orthorhombic Cu4SnS4: theory against experiment

Density: lab: 5.05 g/cm³ (β, orthorhombic); 4.86 g/cm³ (β, orthorhombic, from X-rays) | calculated: r2SCAN 5.06 g/cm³
Formation energy: lab: -327.7 kJ/mol, or -0.3774 eV/atom (formation enthalpy, 298 K, EMF) | calculated: r2SCAN -0.332 eV/atom
Band gap: lab: 0.92 eV | calculated: HSE06 with spin-orbit coupling 0.58 eV; HSE06 0.58 eV; r2SCAN 0.00 eV